DFT results

Task: estimate the DFT (r2SCAN) result for monoclinic SrCd₃GeS₆ (Cc).
Answer: ρ 4.05 g/cm3, energy relative to competing phases 37 meV/atom and E_coh 3.42 eV atom⁻¹